Computed values

DFT-PBEsol predicts that HfO$_2$:Be (Pca2₁, 3.12% cation-site substitution, 1.56% of O sites vacant for charge balance) ((001) film at 0% biaxial strain, one quasi-random Hf31BeO63 cell, uniform polarization reversal with the polar and spacer layers swapping roles) (remark: not checked against measurements) has an energy barrier for polarization reversal of 47.4 meV per formula unit, an energy of the polarization-reversed state with respect to the starting state, for a fixed dopant arrangement of -2.4 meV per formula unit and a P$_{sp}$ (half the switching charge along c) of 47.6 μC/cm2. DFT-r2SCAN gives polar orthorhombic (Pca21) ZrO2 with Ba on 3.12% of the cation sites and Ta on 6.25% of the cation sites (stress-free, one quasi-random Zr29Ta2BaO64 cell, uniform polarization reversal through the tetragonal structure) (remark: not checked against measurements) an energy barrier for polarization reversal of 44.4 meV per formula unit, an energy of the polarization-reversed state with respect to the starting state, for a fixed dopant arrangement of -6.2 meV per formula unit and a P$_{sp}$ (half the switching charge along c) of 51.1 μC/cm2. DFT-r2SCAN gives polar orthorhombic (Pca21) Hf0.5Zr0.5O2 with Y on 6.25% of the cation sites and Ta on 6.25% of the cation sites ((001) film at 0% biaxial strain, one quasi-random Hf14Zr14Y2Ta2O64 cell, uniform polarization reversal through the tetragonal structure) (remark: not checked against measurements) an energy barrier for polarization reversal of 55.7 meV per formula unit, an energy of the polarization-reversed state with respect to the starting state, for a fixed dopant arrangement of -4.4 meV per formula unit and a P$_{sp}$ (half the switching charge along c) of 50.8 μC/cm2. r²SCAN+rVV10 gives polar orthorhombic (Pca21) Hf$_{0.5}$Zr$_{0.5}$O$_2$ with Al on 6.25% of the cation sites and F on 3.12% of the anion sites (stress-free, one quasi-random Hf15Zr15Al2O62F2 cell, uniform polarization reversal with oxygen crossing the cation planes, through Pbcm) (remark: not checked against measurements) an energy barrier for polarization reversal of 138.4 meV per formula unit, an energy of the polarization-reversed state with respect to the starting state, for a fixed dopant arrangement of 2.8 meV per formula unit and a P$_{sp}$ (half the switching charge along c) of 71.8 μC/cm2. r²SCAN+rVV10 predicts that (Ca, Zr)-codoped w-AlN with Ca on 8.33% and Zr on 8.33% of cation sites ((0001) film at +2% biaxial strain, one quasi-random Al40Ca4Zr4N48 cell, lowest unconstrained path found for polarization reversal in 48 formula units) (remark: not checked against measurements) has an energy barrier for polarization reversal of 62.4 meV per formula unit. DFT (LDA) predicts that (Li, Ta)-codoped w-GaN with Li on 16.7% and Ta on 16.7% of cation sites (stress-free, one quasi-random Ga32Li8Ta8N48 cell, lowest unconstrained path found for polarization reversal in 48 formula units) (remark: not checked against measurements) has an energy barrier for polarization reversal of 68.2 meV per formula unit. DFT (LDA) gives polar Pca2₁ Hf$_{0.5}$Zr$_{0.5}$O$_2$ with cation-site fractions of 6.25% Ge and 6.25% Ti (stress-free, one quasi-random Hf14Zr14Ge2Ti2O64 cell, lowest unconstrained path found for polarization reversal in 32 formula units) (remark: not checked against measurements; may be too low; the saddle is unconfirmed) an energy barrier for polarization reversal of 14.5 meV per formula unit. DFT-PBEsol gives wurtzite Al0.75Sc0.25N with Mg on 8.33% of the cation sites and Si on 8.33% of the cation sites (stress-free, one quasi-random Al28Sc12Si4Mg4N48 cell, lowest unconstrained path found for polarization reversal in 48 formula units) (remark: not checked against measurements) an energy barrier for polarization reversal of 61.4 meV per formula unit. DFT (LDA) predicts that (In, Lu)-codoped w-AlN with In on 8.33% and Lu on 8.33% of cation sites (stress-free, one quasi-random Al40In4Lu4N48 cell, uniform polarization reversal through the layered hexagonal structure) (remark: not checked against measurements) has an energy barrier for polarization reversal of 216.2 meV per formula unit, an energy of the polarization-reversed state with respect to the starting state, for a fixed dopant arrangement of 4.4 meV per formula unit and a P$_{sp}$ (half the switching charge along c) of 127.9 μC/cm2. HSE06 on r²SCAN+rVV10 geometries gives wurtzite ZnO doped with 25% Ca on the cation sites ((0001) film at +2% biaxial strain, one quasi-random Zn36Ca12O48 cell, uniform polarization reversal through the layered hexagonal structure) (remark: not checked against measurements) an energy barrier for polarization reversal of 121.0 meV per formula unit. HSE06 on r²SCAN+rVV10 geometries predicts that Pca2₁ HfO$_2$ with 6.25% Ti on the cation sites ((111) film at -2% biaxial strain, one quasi-random Hf30Ti2O64 cell, lowest unconstrained path found for polarization reversal in 32 formula units) (remark: not checked against measurements) has an energy barrier for polarization reversal of 29.1 meV per formula unit. r²SCAN+rVV10 predicts that polar orthorhombic (Pca21) ZrO2 with Al on 6.25% of the cation sites and compensating vacancies on 1.56% of the O sites, with the dopants filling adjacent cation planes in turn, normal to the polar phase's c axis (stress-free, Zr30Al2O63 cell, uniform polarization reversal with oxygen crossing the cation planes, through Pbcm) (remark: not checked against measurements) has an energy barrier for polarization reversal of 104.0 meV per formula unit, an energy of the polarization-reversed state with respect to the starting state, for a fixed dopant arrangement of -0.1 meV per formula unit and a P$_{sp}$ (half the switching charge along c) of 69.9 μC/cm2. r²SCAN+rVV10 predicts that (Na, Ga)-codoped w-ZnO with Na on 16.7% and Ga on 16.7% of cation sites (stress-free, one quasi-random Zn32Na8Ga8O48 cell, uniform polarization reversal through the layered hexagonal structure) (remark: not checked against measurements) has an energy barrier for polarization reversal of 62.0 meV per formula unit, an energy of the polarization-reversed state with respect to the starting state, for a fixed dopant arrangement of -4.3 meV per formula unit and a P$_{sp}$ (half the switching charge along c) of 82.2 μC/cm2. r²SCAN+rVV10 gives Pca21-phase Hf$_{0.5}$Zr$_{0.5}$O$_2$ doped with 3.12% Al and 3.12% Sc (cation-site basis) and containing 1.56% compensating O vacancies (O-site basis) (stress-free, one quasi-random Hf15Zr15AlScO63 cell, uniform polarization reversal with the polar and spacer layers swapping roles) (remark: not checked against measurements; another path to the same state is lower) an energy barrier for polarization reversal of 86.7 meV per formula unit. HSE06 on r²SCAN+rVV10 geometries predicts that (Sr, Ge)-codoped w-AlN with Sr on 8.33% and Ge on 8.33% of cation sites (stress-free, one quasi-random Al40Sr4Ge4N48 cell, lowest unconstrained path found for polarization reversal in 48 formula units) (remark: not checked against measurements) has an energy barrier for polarization reversal of 77.3 meV per formula unit. DFT-r2SCAN gives polar Pca2₁ Hf$_{0.5}$Zr$_{0.5}$O$_2$ with cation-site fractions of 12.5% Sc and 6.25% Mo (stress-free, one quasi-random Hf13Zr13Sc4Mo2O64 cell, lowest unconstrained path found for polarization reversal in 32 formula units) (remark: not checked against measurements) an energy barrier for polarization reversal of 23.2 meV per formula unit. HSE06 on r²SCAN+rVV10 geometries predicts that Hf$_{0.5}$Zr$_{0.5}$O$_2$:Gd (Pca2₁, 12.5% cation-site substitution, 3.12% of O sites vacant for charge balance) ((001) film at +2% biaxial strain, one quasi-random Hf14Zr14Gd4O62 cell, lowest unconstrained path found for polarization reversal in 32 formula units) (remark: not checked against measurements) has an energy barrier for polarization reversal of 28.1 meV per formula unit. r²SCAN+rVV10 predicts that Zn$_{0.67}$Mg$_{0.33}$O (wurtzite), Ce content 4.17% of cation sites, compensating cation vacancies 4.17% of cation sites (stress-free, one quasi-random Zn28Mg16Ce2O48 cell, uniform polarization reversal through the layered hexagonal structure) (remark: not checked against measurements) has an energy barrier for polarization reversal of 32.2 meV per formula unit, an energy of the polarization-reversed state with respect to the starting state, for a fixed dopant arrangement of -8.6 meV per formula unit and a P$_{sp}$ (half the switching charge along c) of 70.1 μC/cm2. r²SCAN+rVV10 gives polar orthorhombic (Pca21) Hf0.5Zr0.5O2 with Lu on 6.25% of the cation sites and compensating vacancies on 1.56% of the O sites ((111) film at 0% biaxial strain, one quasi-random Hf15Zr15Lu2O63 cell, uniform polarization reversal with the polar and spacer layers swapping roles) (remark: not checked against measurements) an energy barrier for polarization reversal of 50.0 meV per formula unit, an energy of the polarization-reversed state with respect to the starting state, for a fixed dopant arrangement of 14.0 meV per formula unit, a P$_{sp}$ (half the switching charge along c) of 49.3 μC/cm2 and an out-of-plane spontaneous polarization of 28.7 μC/cm2. HSE06 on r²SCAN+rVV10 geometries predicts that Hf$_{0.5}$Zr$_{0.5}$O$_2$:Sr (Pca2₁, 3.12% cation-site substitution, 1.56% of O sites vacant for charge balance) ((001) film at -3% biaxial strain, one quasi-random Zr16Hf15SrO63 cell, uniform polarization reversal with the polar and spacer layers swapping roles) (remark: not checked against measurements) has an energy barrier for polarization reversal of 62.9 meV per formula unit. DFT (LDA) gives wurtzite ZnS doped with 41.7% Mg on the cation sites (stress-free, one quasi-random Zn28Mg20S48 cell, uniform polarization reversal through the layered hexagonal structure) (remark: not checked against measurements) an energy barrier for polarization reversal of 218.9 meV per formula unit and an energy of the polarization-reversed state with respect to the starting state, for a fixed dopant arrangement of -0.1 meV per formula unit. HSE06 on r²SCAN+rVV10 geometries gives Al$_{0.75}$Sc$_{0.25}$N (wurtzite), Hf content 6.25% of cation sites, compensating cation vacancies 2.08% of cation sites ((0001) film at -2% biaxial strain, one quasi-random Al32Sc12Hf3N48 cell, uniform polarization reversal through the layered hexagonal structure) (remark: not checked against measurements) an energy barrier for polarization reversal of 317.8 meV per formula unit. HSE06 on r²SCAN+rVV10 geometries predicts that polar orthorhombic (Pca21) Hf0.5Zr0.5O2 with Sr on 6.25% of the cation sites and compensating vacancies on 3.12% of the O sites ((111) film at -2% biaxial strain, one quasi-random Hf15Zr15Sr2O62 cell, lowest unconstrained path found for polarization reversal in 32 formula units) (remark: not checked against measurements; the path passes a structure below both polar states) has an energy barrier for polarization reversal of 27.9 meV per formula unit. DFT-PBEsol gives HfO$_2$, polar orthorhombic Pca21 structure, O sublattice 3.12% vacant with no charge compensation ((001) film at -2% biaxial strain, Hf32O62 cell, uniform polarization reversal through the tetragonal structure) (remark: not checked against measurements) an energy barrier for polarization reversal of 76.2 meV per formula unit, an energy of the polarization-reversed state with respect to the starting state, for a fixed dopant arrangement of 0.0 meV per formula unit and a P$_{sp}$ (half the switching charge along c) of 61.2 μC/cm2.